First-principles data

| Crystal | Space group | Method | Energy of formation [eV/atom] |
|---|---|---|---|
| RuRh3Al4 | P4/mmm, #123 | rMS-RPBEl | -1.08 |
| ZnPbHgSnS4 | Pmm2, #25 | SevenNet-l3i5 (machine-learned potential) | -0.33 |